Simulation summary

Formula; Space group; System; Theory; Remark; Result; experimental value
2×1-reconstructed Si(001) with unrebonded SB steps, otherwise H-terminated; -; reaction Si2H6(g) → Si2H5* + H* (dissociative adsorption) at two neighbouring atoms of a step's edge (bare Si and bare Si), 4.73 nm² cell; HSE06-D3(BJ)//r2SCAN+rVV10; "r2SCAN+rVV10 missed its lab check on barriers; a spin crossing wasn't calculated; its electronic state is in doubt"; "energy barrier measured from the adsorbed state 0.18 eV; apparent barrier referenced to separated reactants -0.43 eV; reverse barrier 2.27 eV; max(Ej − Ei) over all states i and later states j of the reaction path 0.18 eV"; -
H3PO4 attack in water that cleaves the Si–O bond of Si(OH)3-OAs(OH)2 (a molecular model of arsenic-doped oxide); -; 3 further explicit waters, etchant at 1 mol/L, associative path; ωB97M-V/SMD//B3LYP-D4; this method missed its lab check; "Gibbs free energy barrier at 25 °C (largest rise from the reactants or any preceding minimum) 63.7 kJ/mol; per-bond log10 TST rate (rate in s⁻¹) for 1 M etchant at T = 25 °C 1.6; log_10 of the per-bond second-order Eyring rate constant (M⁻¹ s⁻¹) at 25 °C in the dilute limit 1.6"; -
reaction Al(acac)(CH3)2* → Al(acac)(CH3)* + CH3* on Mo(321); -; acac: acetylacetonate; optB88-vdW//rev-vdW-DF2; this method puts whole depositions too far uphill; ΔEr (each adsorbed species calculated separately) -0.47 eV; -
monoclinic HfO2; -; Li incorporated on the Hf sublattice, charge -2, spin 1/2, about C1 symmetry, nucleus: O with 3 Hf at 2.03 to 2.16 Å, 2.8 Å from the atom with the most spin; HSE06; this charge is never the stable one; "¹⁷O Fermi contact term -6.90 MHz; b(¹⁷O) in A∥ = a + 2b -6.48 MHz; CQ(¹⁷O) -0.99 MHz; EFG asymmetry parameter η 0.54; integrated spin magnetization in the atom's Voronoi volume 0.035 electrons; integrated s spin density inside the atomic PAW sphere 0.001 electrons"; -
β-Si3N4(0001) at surface densities of 6.0 F nm⁻² and 6.0 NH nm⁻²; -; etch step (*N)2(*NH)SiF + HF(g) + NH3(g) → (*N)2SiF2···*NH2 + NH3(g) (HF adding across the Si-N back bond (to *NH), with NH3 as the proton's relay), 1.50 nm² cell; HSE06-D3(BJ)//r2SCAN+rVV10; r2SCAN+rVV10 missed its lab check on barriers; "activation energy Ea with respect to the adsorbed reactant state 1.25 eV; ΔE‡ measured from the separated reactants 0.11 eV; activation energy of the reverse reaction starting from the adsorbed products 0.27 eV; maximum energy increase from any state to any later state along the reaction path, counting desorption 1.46 eV"; -
gas-phase reaction Zn(tBu)2 → Zn(tBu) + tBu; -; -; ωB97M-V//PBE0-D3(BJ); this method missed its lab check; "bond dissociation enthalpy at 298 K 231.9 kJ/mol; free energy change ΔG for the reaction at 298 K, 1 bar 173 kJ/mol; free energy change ΔG for the reaction at 500 K, 1 bar 131 kJ/mol; free energy change ΔG for the reaction at 700 K, 1 bar 90 kJ/mol"; -
dried amorphous SiO2, with strained, exposed Si and 1.4 free OH per nm²; -; "F atom (in C2F3O2; bonded to C; one of 3 alike) of reacted CF3COOH (split into C2F3O2 (on Si) and H (on O)), coverage 0.69 per nm²"; r2SCAN ΔSCF on r2SCAN+rVV10 geometries; "its lab check passed, but had no case like this; one small patch, and a learned potential made the glass; the surface is metastable, as it has a lower form; other products may be lower"; F 1s XPS peak position on a binding-energy scale zeroed at the adsorbate-free surface's vacuum level and calibrated with one measured line 694.17 eV; -
amorphous Al2O3 with 7.2 OH per nm²; -; "reaction O-H* + AlMe2(OiPr) → O-AlMe(OiPr)* + CH4 (AlMe2(OiPr) = isopropoxodimethylaluminium) at a full inhibitor layer of bis(dimethylamino)dimethylsilane (bound by SiMe2(NMe2)2 + H* → SiC4H12N* + C2H7N; 1.8 per nm²), less one molecule per cell,, 1.11 nm² cell"; r2SCAN+rVV10; "not checked against measurements; one patch of a glass that a learned potential made; the slab has a lower form"; "transition-state energy referenced to the reactants at infinite separation -1.93 eV; reaction barrier from the adsorbed state 0.59 eV; inhibitor-induced shift in transition-state energy (inhibited minus uninhibited surface, each at its best site) -0.03 eV; reaction energy to the adsorbed products, relative to the separated reactants -3.50 eV; E(separated products) − E(separated reactants) -3.31 eV"; -
Al2O3 on GaN(0001); -; "Al atom (bonded to 3 O at 1.78 to 1.82 Å and 1 Al at 2.58 Å; 1.8 Å from the defect's centre; 1.9 Å into the amorphous Al2O3 from the interface at the Ga face (0001) of GaN) at an O vacancy (charge 0; 2.7 Å into the amorphous Al2O3 from the interface at the Ga face (0001) of GaN) in a stack"; PBEsol ΔSCF on HSE06 geometries; "atoms' shifts narrowly missed their lab check; one small model of the interface; the glass has partly ordered; the frozen core made Al's shifts 12% off in test molecules"; "Al 2p BE shift (reference: mean peak position inside the amorphous Al2O3, defect absent) -1.35 eV; initial-state component of the Al 2p binding-energy shift, referenced to the average peak position inside the pristine a-Al2O3 -0.74 eV; final-state shift ΔEFS(Al 2p) vs. the mean line inside a-Al2O3 without the defect -0.61 eV"; -
amorphous In-Ga-O with In:Ga = 1:1; -; "O atom (bonded to 2 In and 1 Ga; 2.82 Å from the defect) at an O vacancy (charge 0; the missing O was bonded to 3 Ga; nearest metals Ga at 1.5 Å, Ga at 1.7 Å, Ga at 2.5 Å, In at 3.0 Å and Ga at 3.3 Å)"; r2SCAN; "such values missed their lab check; a learned potential made the glass; the sign means little, as η is near 1"; "oxygen-17 quadrupolar coupling C_Q -4.66 MHz; EFG asymmetry parameter η 0.97"; -
gas-phase dissociative ionization e⁻ + Ru(cod)(CO) → Ru(cod) + CO⁺ + 2 e⁻; -; cod: 1,5-cyclooctadiene; PBE0-D3(BJ)//ωB97X-D3(BJ); not checked against measurements; thermochemical threshold Eth(0 K) 15.82 eV; -
amorphous HfO2 film on amorphous InGaZnO4; -; "O vacancy with added H (charge +3; 0.2 Å into the amorphous InGaZnO4 from the interface; nearest its centre are H at 0.0 Å, O at 1.0 Å and O at 1.7 Å) in a stack"; PBEsol on HSE06 geometries; "atoms' shifts narrowly missed their lab check; one small model of the interface; includes a wider rearrangement of the stack; atoms move off their sites; the passivant doesn't stay bonded at the defect"; "defect-induced O 1s core-level binding energy shift (initial-state approximation, mean of 2 atoms at 3.7 Å from the defect centre) 0.43 eV; initial-state shift in the 1s binding energy of one oxygen atom caused by the defect centered 3.8 Å away 0.16 eV; initial-state shift in the 1s binding energy of one oxygen atom caused by the defect centered 3.9 Å away 0.95 eV"; -
hexagonal Y3Ni7B2; P6_3/mmc, No. 194; r2SCAN structure; r2SCAN+SOC; -; "Sharvin conductance per unit area through the (0001) plane 0.387 ×10¹⁵ S/m²; Sharvin conductance per unit area through the (10-10) plane 0.353 ×10¹⁵ S/m²; Sharvin conductance per unit area through the (11-20) plane 0.354 ×10¹⁵ S/m²; Sharvin conductance per unit area through the (10-11) plane 0.367 ×10¹⁵ S/m²"; -
amorphous InGaZnO4; -; "Ga atom (bonded to 4 O; 3.34 Å from the defect) at an O vacancy holding two H (charge 0; as two H on metals; the missing O was bonded to 2 In and 1 Zn; nearest metals In at 2.0 Å, In at 2.4 Å, Zn at 3.2 Å, Ga at 3.3 Å and Ga at 3.6 Å)"; r2SCAN; "such values missed their lab check; a learned potential made the glass"; "⁷¹Ga quadrupolar coupling constant C_Q 23.5 MHz; EFG asymmetry parameter η 0.51"; -
reaction CH3* → CH2* + H* on Al/Ni-terminated NiAl(110) precovered with 8.5 CH3 per nm²; -; 0.94 nm² cell; RPBE//rev-vdW-DF2; "not checked against measurements; the layer rearranges into a higher form than its reference, and a lower one may exist"; ΔEr (each adsorbed species calculated separately) 0.33 eV; -
aqueous wet-etch step in which two HF together break the Si-O bond of the SiO2 model Si(OSiH3)2(OH)-OSiH3; -; 3 further explicit waters, etchant at 1 mol/L, its parts already together, associative path; ωB97M-V/C-PCM//B3LYP-D4; "this method missed its lab check; in ωB97M-V/SMD it lies below a neighboring minimum, so is no barrier from that side"; "Gibbs energy ΔG of transition state 2 (transfer of hydrogen) relative to the infinitely separated reactants at 25 °C 54.8 kJ/mol; G(TS3, Si-O breaking) − ΣG(isolated reactants) at 25 °C 48.6 kJ/mol"; -
decomposition of surface-bound C2H2 to surface-bound CHC and H on Rh(111) with 4.0 coadsorbed CH3C per nm²; -; 1.01 nm² cell; optB88-vdW//rev-vdW-DF2; not checked against measurements; ΔEr (each adsorbed species calculated separately) 0.37 eV; -
single Ir adatom at a close-packed step on the Cu(100) surface; -; -; RPBE; "the same calculation in r2SCAN+rVV10 missed its lab check on barriers; the adatom is metastable, as it's lower once it enters or rearranges the surface"; "Ea for hopping on the upper terrace 1.106 eV; activation energy for adatom hopping along the foot of the step 0.542 eV; barrier for adatom descent by rolling over the step edge, from the upper-edge site 1.667 eV; Ehrlich–Schwoebel barrier for hopping (step-descent saddle energy minus terrace saddle energy) 0.551 eV; Eex for descent of the step (from the upper edge) 0.435 eV; Ehrlich-Schwoebel (ES) barrier, exchange mechanism, as descent saddle minus terrace saddle -0.681 eV"; -
single gas-phase pair of neutral C and As atoms; -; lowest electronic state found, head-on collision, by centre-of-mass energy; scalar-relativistic Hartree-Fock; not checked against measurements; "turning-point distance for a collision energy of 1000 eV 0.3717 Å; turning-point distance for a collision energy of 3000 eV 0.2263 Å"; -
gas-phase bond cleavage in SnH3F⁻ yielding SnH3 + F⁻; -; -; ωB97M-V//ωB97X-D3(BJ); not checked against measurements; dissociation energy (T = 0 K) 1.86 eV; -
amorphous In-Zn oxide (In:Zn = 5:1); -; Zn atom (bonded to 5 O at 1.98 to 2.35 Å), defect-free, quenched sample 1; r2SCAN with semicore states; "such values missed their lab check; a learned potential made the glass"; ⁶⁷Zn quadrupole coupling constant (C_Q) -16.0 MHz; -
the gas-phase dissociative electron attachment e⁻ + MgCl(NHMe) → MgCl⁻ + NHMe; -; -; CCSD(T)//ωB97X-D3(BJ); not checked against measurements; thermochemical threshold Eth(0 K) 1.62 eV; -
gaseous SH(OMe); -; name: hydrido(methoxo)sulfur; binary-encounter-Bethe (BEB) theory on Hartree-Fock orbitals with an ωB97M-V threshold; not checked against measurements; "Maxwellian electron-impact ionization rate coefficient at Te = 2 eV 2.1e-16 m³/s; Maxwellian electron-impact ionization rate coefficient at Te = 3 eV 1.6e-15 m³/s; Maxwellian electron-impact ionization rate coefficient at Te = 5 eV 1e-14 m³/s; Maxwellian electron-impact ionization rate coefficient at Te = 10 eV 5.3e-14 m³/s"; -
wurtzite ZnO; P63mc; N on O's site; r2SCAN with HSE06 band edges; "the host's gap may be too narrow; this method missed its lab check"; "(0/+) thermodynamic transition level above the valence band edge 0.81 eV; (0/+) thermodynamic transition level below the conduction band edge 1.73 eV; (-/0) thermodynamic transition level above the valence band edge 1.57 eV; (-/0) thermodynamic transition level below the conduction band edge 0.98 eV"; ZnO (P63mc): defect level above the valence band = 180 meV (for N, acceptor, photoluminescence), defect level above the valence band = 1.45 eV (single crystal, for N, deep acceptor, N on O site, charge transition level, excitation photoluminescence)